Computed values

r2SCAN meta-GGA run on BP (space group F-43m) doped with S to 1.3×10²¹ cm⁻³ (3.12% substitution of P), without spin-orbit coupling, periodic arrangement of neutral dopant atoms, undoped bulk r2SCAN cell dimensions (remark: not checked against measurements) finished: Fermi level above the conduction band edge = 0.290 eV
HSE06 + one-dimensional multiphonon theory run on ZnTe (F-43m), Cl on Te's site, net spin 1 μB at charge 0 and 0 μB at charge -1 (remark: one charge is never the lowest (negative U); one vibration describes it poorly; other routes probably dominate; such values missed their lab check badly, and real capture can be far faster) finished: direct multiphonon capture cross-section at 300 K (hole capture at charge -1) = 7.3e-23 cm², direct multiphonon capture cross-section at 450 K (hole capture at charge -1) = 3.1e-21 cm², direct multiphonon capture coefficient at 300 K (hole capture at charge -1) = 1e-15 cm³/s, activation energy of the capture cross-section near 300 K (hole capture at charge -1) = 0.24 eV
one-shot HSE06 on r2SCAN+rVV10 orbitals and geometries run on a free-standing (0001) film of 7 cation layers cut from wurtzite (P63mc) GaN, 2×2 cell, with 3 × (OH⁻ added on the positive face and H⁺ added on the negative face), doped with 1 Al for Ga per 35 Å² cell, dopants in the outermost cation layer at the polarization's negative face (remark: not checked against measurements) finished: solution energy (taking up wurtzite AlN and giving off wurtzite GaN) = 0.040 eV per Al
HSE06 hybrid DFT run on interstitial O near the interface of amorphous HfO2 on amorphous In2O3, 2.3 Å into the amorphous In2O3 from interface 2, bonded to 1 In + 1 O at charge +2, bonded to 3 In at charge -2 (remark: one site in one model; the defect moves or rebonds away from this site; not converged with the cell's size; its depth differs with its charge; this method missed its lab check) finished: effective correlation energy U (charge 0) = 0.86 eV, effective correlation energy U (charge -1) = -0.55 eV
r2SCAN meta-GGA run on oxygen-vacancy–hydrogen complex near the interface of an amorphous La₂O₃ film on amorphous HfO₂, 0.5 Å into the a-HfO₂ from interface 1 (remark: one site in one model; a lower structure may be missing; the passivant doesn't stay bonded at the defect; includes a wider rearrangement of the stack; not checked against measurements) finished: binding energy (positive if bound) relative to interstitial H 3.5 Å into the amorphous HfO2 (Fermi level at the VBM of amorphous La2O3) = 0.72 eV
HSE06 hybrid DFT run on magnesium oxide, nitrogen replacing oxygen paired with sodium replacing magnesium, charge 0, spin 1, about C2v symmetry, nucleus: O with 5 Mg at 2.02 to 2.12 Å and 1 Na at 2.22 Å, 3.08 Å from the atom with the most spin, mean of 4 alike finished: isotropic ¹⁷O hyperfine coupling a = -1.56 MHz, axial ¹⁷O hyperfine coupling b (A∥ = a + 2b) = -2.22 MHz, quadrupole coupling eQVzz/h of ¹⁷O = 1.11 MHz, field-gradient asymmetry η = 0.46, net spin on the atom (in its Voronoi cell) = 0.022 electrons, net s spin on the atom (in its PAW sphere) = 0.001 electrons
r2SCAN+rVV10//rev-vdW-DF2 run on HfHCp(NH) adsorbed on Hf/N-terminated HfN(100) (remark: the same calculation in rev-vdW-DF2 missed its lab check) finished: formation energy (against Hf(s), CH4(g), NH3(g) and H2(g)) = 2.10 eV
r2SCAN molecular dynamics run on hydroxylated monoclinic HfO2(-111), with 2.3 terminal OH and 2.3 bridging OH per nm², after adding 3.1 HF per nm², one impact of a neutral 25 eV Ar atom, incidence along the surface normal, lateral distance 0.31 Å to the Hf atom 2.1 Å below the top and 1.68 Å to the O atom 1.6 Å below the top, slab temperature 0 K (remark: one trajectory, not a mean) finished: greatest depth of the Ar (below the host's highest atom, negative above it) = 0.58 Å, closest approach of the projectile to any F atom = 2.87 Å, closest approach of the projectile to any H atom = 2.80 Å, closest approach of the projectile to any Hf atom = 1.58 Å, closest approach of the projectile to any O atom = 2.07 Å, greatest recoil energy of any of the slab's O atoms = 0.76 eV
r2SCAN+rVV10 run on lone O adatom on bare anatase TiO₂(101) (remark: this method missed its lab check on barriers) finished: hopping diffusion barrier in the second easiest direction = 1.538 eV
HISS run on monoclinic ZrO2 (P21/c), Tc on Zr's site, net spin 2 μB at charge -3 and 1 μB at charge -4, in a metastable form at charge -3 (remark: one charge is never the lowest (negative U); the carrier changes its orbital on the way; one vibration describes it poorly; such barriers missed their lab check, and real ones can be far lower) finished: Marcus capture barrier (electron capture at charge -3) = 0.12 eV
rev-vdW-DF2 run on reaction SiH3CH3* → SiH2CH3* + H* on Si-terminated MnP-type RhSi(011) (axes b < a < c) precovered with 8.8 CH3 per nm², lateral cell area: 1.58 nm² (remark: this method missed its lab check on clean surfaces' barriers; the layer has a lower arrangement that the search missed; the barrier may be too high, as the path starts above the reactants' lowest state; counts from the reactant's rearranged layer; the top may be too high, as its layer is in a higher form than the reactant's; the search may have missed a lower arrangement of the layer; it binds differently on the clean surface) finished: energy of the transition state less that on the clean surface, both relative to the gas = 1.43 eV
optB88-vdW//rev-vdW-DF2 run on CH₃CHI adsorbed on the Ru(0001) surface with 2.5 preadsorbed acetylacetonate ligands per nm², 1.59 nm² cell, acac: acetylacetonate (remark: the same calculation in rev-vdW-DF2 missed its lab check on clean surfaces) finished: formation energy (against CH4(g), HI(g) and H2(g)) = 1.09 eV
r2SCAN+rVV10 run on H-passivated Ge(111) surface with one H bonded to each top-layer Ge, loss peak (mostly the Ge-H stretch of GeH bonded to three Ge) in the infrared difference spectrum (after less before, reacting groups only, field normal to the surface, 20 cm-1 line width) of the step Ge-H* + MoO2Cl2 → Ge-MoO2Cl* + HCl, A_cell = 1.2 nm² (remark: the product may have lower forms) finished: harmonic wavenumber = 2049 cm-1
DFT (PBEsol) run on hydroxylated (101) face of α-cristobalite SiO₂ with 4.9 OH nm⁻² present as single silanols, band of the antisymmetric deformation of CH3 bonded to Al (2 modes per cell) at the reacting site after the step O-SiMe3* + AlMe2(OiPr) → O-AlMe(OiPr)* + SiMe4 (earlier: SiMe3(NMe2) binds at O-H and loses NMe2 as HNMe2), A_cell = 1.6 nm² (remark: not checked against measurements; the product may have lower forms) finished: infrared intensity (per cell, field normal to the surface) = 0.3 km/mol
DD-RSH-CAM run on inverse spinel zinc orthostannate (P4₁22), gadolinium replacing tin (remark: a charge may not be stable; this method missed its lab check on levels) finished: emission width at 300 K (electron capture at charge 0) = 0.72 eV
r2SCAN+rVV10 run on hydroxylated, reconstructed tetragonal SrTiO₃(001) with a SrO termination, twofold Sr-bridging OH and lattice OH, after adsorbing 1.7 HCl per nm², A = 1.21 nm² per surface cell (remark: a rebuilt layer, which a real surface needn't reach) finished: number of broken back bonds in the cell = 2